{"formula": "glassy SiO₂", "case": "one triplet O2 molecule", "xc": "r²SCAN+rVV10", "remark": "a learned potential made the glass; the search can miss sites where the gas takes an electron or reacts", "ΔE_sol (free gas → lowest-energy site, negative if exothermic, median over 5 cells) [eV]": -0.30, "zero-point-corrected solution energy at the lowest-energy site (gas-phase reference, negative when bound, median over 5 cells) [eV]": -0.28}
{"formula": "cubic aluminium (Al)", "sg": "Fm3̄m", "case": "brittle cleavage along a (111) sheet of Si solutes occupying Al lattice sites, 3.63 Si atoms/nm² (1 per 4 primitive surface cells), charge-neutral supercell, cleaved between atomic layers 2.30 Å apart", "xc": "PBEsol on rescaled r²SCAN geometries", "remark": "the same calculation in r2SCAN missed its lab check", "change in relaxed cleavage energy per silicon atom (energy of segregation from the crystal to the cleaved surface, negative means embrittlement) [eV]": -0.08, "relative shift of the relaxed separation work from the pure-crystal value [%]": -2.3}